Calculated properties

Task: estimate the PBE+D3(BJ) result for ordered In₀.₅Ga₀.₅Se in No. 160 (under uniaxial strain of +3.6% in the [11-20] direction) (remark: doubtful: the gap is so narrow that the bands may be crossed or inverted).
Answer: calculated smallest direct gap 0.131 eV

Q: What does PBE give for quartz-type AlAsO₄?
A: The calculated smallest direct gap is 3.914 eV.